Computed values

r2SCAN on HSE06 geometries gives a defect pair of fluorine at an interstitial site and oxygen-site fluorine (Fᵢ–F_O) in monoclinic HfO₂ (P2₁/c) (charge +1, spin 1/2, on the O site with 3 Hf at a mean 2.08 Å, about C1 symmetry, nucleus: Hf with 6 O at 2.04 to 2.22 Å and 2 F at 2.22 to 2.43 Å, 2.21 Å from the atom with the most spin) (remark: a lower, rearranged state exists; the isotropic part lacks core polarization) an A_iso(¹⁷⁷Hf) of -8.94 MHz and an axial part (A∥ − A_iso)/2 of the ¹⁷⁷Hf hyperfine tensor of 0.91 MHz. DD-PBE0 on HSE06 geometries predicts that hafnium-site germanium (Ge_Hf) in HfZrO₄ (Pc) (polar orthorhombic phase, Hf and Zr in alternate (001) planes, charge -1, spin 1/2, about C1 symmetry, nucleus: Hf with 7 O at 2.07 to 2.26 Å, 3.49 Å from the atom with the most spin) (remark: this charge is never the stable one; the isotropic part lacks core polarization) has an A_iso(¹⁷⁷Hf) of 7.64 MHz and an axial part (A∥ − A_iso)/2 of the ¹⁷⁷Hf hyperfine tensor of 0.96 MHz. DD-PBE0 on HSE06 geometries gives silicon-site boron (B_Si) in HfSiO₄ (I4₁/amd) (charge +1, spin 1, about C2v symmetry, nucleus: Hf with 8 O at 2.11 to 2.28 Å, 3.99 Å from the atom with the most spin) (remark: a lower, rearranged state exists; the isotropic part lacks core polarization) an A_iso(¹⁷⁷Hf) of -4.76 MHz and an axial part (A∥ − A_iso)/2 of the ¹⁷⁷Hf hyperfine tensor of 0.47 MHz.